Calculated properties

Calculations on OH/α-cristobalite SiO2(101) with 4.9 F nm⁻² (coverage 0.61 per nm², intact) with r2SCAN+rVV10 yield a slab deformation energy of 0.02 eV, an adsorbate distortion energy of 0.00 eV, an adsorbate-surface interaction energy relative to the deformed fragments of -0.31 eV, a change in nonlocal dispersion energy on adsorption of -0.09 eV, a ΔZPE_ads of 0.05 eV and a highest adsorbate harmonic frequency of 3706 1/cm.